formula  space group  case  theory  remark  result
AgMo2O8Y  #164  -  DD-r²SCANH  -  calculated smallest direct gap 6.587 eV
AlFeOsTi  #216  (001)-plane biaxial strain: +1.2%  HSE12s  -  density of states within about 0.2 eV of the Fermi level 0.211 states/eV per atom; spin polarisation near the Fermi level 84.02 %; largest spin moment on one atom 3.341 μB
NiSbSn  R-3m  -1.5% biaxial strain in the (0001) plane  HSE06  -  density of states within about 0.2 eV of the Fermi level 0.420 states/eV per atom
Pt2Se5TeZr  #8  -  HSE06  doubtful: it relaxed to a cell whose proportions differ from the given one's by over 8%  volume 27.3 Å³ per atom
Ag2Co3Cu2  #12  -  PBEsol  -  density of states within about 0.2 eV of the Fermi level 0.773 states/eV per atom; spin polarisation near the Fermi level -57.13 %; largest spin moment on one atom 1.661 μB
Co3CuS4Se4  #12  [010]–[100] shear strain: +1.5%  HSE06  -  calculated band gap 0.00 eV
Mo4SSnTe9  #8  -  r²SCAN+rVV10  -  density of states within about 0.4 eV of the Fermi level 0.313 states/eV per atom
BrI2Na3  #8  P1 ordering  PET-OMat-S (machine-learned potential)  -  shear modulus (Hill average) 2.10 GPa; Young's modulus (Hill average) 5.95 GPa; highest zone-centre vibration of the computed cell 166.1 cm⁻¹; energy relative to the Imm2 order 1.675 meV/atom; Poisson's ratio (Hill average) 0.414; longitudinal speed of sound in a polycrystal 2.344 km/s
GeIr4Sc2Sn  #129  -  HSE06  doubtful  density of states within about 0.4 eV of the Fermi level 0.125 states/eV per atom
C4CoHgN4Se4  #82  biaxially strained by +1.6% in the (001) plane, cell otherwise fixed  PBEsol  doubtful: it relaxed to a cell whose proportions differ from the given one's by over 8%  electron effective mass 2.39 electron masses
Cs2F5In  #123  (001)-plane biaxial strain: -0.75%  GAM  -  volume 24.6 Å³ per atom
Se4Te3  #12  under 6 GPa pressure  vdW-DF3-opt2  -  density of states within about 0.2 eV of the Fermi level 0.386 states/eV per atom